[PET-OMat-S (machine-learned potential)] Rb5AgAs2 (space group R-3m): formation energy = -0.3 eV atom⁻¹
[DFT-r2SCAN] Ta3Ir5 (space group Cmmm): mean density of states in a window of roughly ±0.4 eV centred on EF = 0.631 states/eV per atom
[r2SCAN+SOC] NbRhAu (space group I4mm), (110) surface, 11.9 Å film: surface energy σ = 1.6 J/m^2
[DFT-r2SCAN] Y6RhTe2 (space group P31m): mean density of states in a window of roughly ±0.4 eV centred on EF = 0.946 states/eV per atom
[DFT-r2SCAN] LaRh2GaGe (space group I4mm), Al-for-Ga substitution, 1 out of 5: lattice parameter along the a axis = 4.246 Å, lattice parameter c = 10.43 Å, average distance from the impurity site to the 5 nearest atoms = 2.500 Å, relative variation of the volume per atom = 0.046 %
[DFT-HSE06] TiCu2 (space group Fd-3m), Ta-for-Ti substitution, 1 out of 8: ΔE_sub = 0.8 eV
[r2SCAN+D4] ordered Al0.625In0.125Ga0.25Te0.5Se0.5 (space group Pm) (remark: doubtful: it includes the strain energy of another functional's geometry): enthalpy of mixing ΔH_mix from the R3m end members In3GaTe2Se2 and Al3GaTe2Se2 = -1.653 meV atom⁻¹
[TM] CsKTaBr4I2 (space group I-4m2): formation energy = -1.4 eV atom⁻¹
[SG4] Ti4O5 (space group I4/m), C-for-O substitution (5-fold site), 20% C-doped: mean density of states in a window of roughly ±0.4 eV centred on EF = 0.348 states/eV per atom
[DFT-r2SCAN] ordered Cs0.5Na0.5CdSb (space group P-3m1), (11-20) slab, d_slab = 12.1 Å: mean nearest-neighbour distance = 3.078 Å, slab thickness d between the centres of the outermost atoms = 10.33 Å, minimum distance between any two atoms = 2.835 Å
[DFT-r2SCAN] NiAu4Cu3 (space group Pmmm), neutral Cu vacancy (next to 8 Au, 2 Cu and 2 Ni), 32-atom cell: mean density of states in a window of roughly ±0.4 eV centred on EF = 0.484 states/eV per atom
[r2SCAN+SOC] Y3RhPd2Sn3 (space group P-62m): mean density of states in a window of roughly ±0.2 eV centred on EF = 0.419 states/eV per atom